formula	space group	functional	result
CuGa$_{2}$Te$_{4}$	No. 121	r2SCAN+rVV10	ω$_{p}$,mid/ω$_{p}$,max (principal values) 1; total solar absorptance of a smooth, flat surface 67 %; light transmittance τ$_{v}$ of a layer of thickness 10 nm under daylight illumination 63 %; negative of the ratio of the real to the imaginary part of the permittivity at 633 nm 0.00; R at 633 nm 22 %; reflectance difference between polarizations at 633 nm 10 points
chalcopyrite-type BeSiP$_{2}$	-	r2SCAN+rVV10	bulk modulus B 101 GPa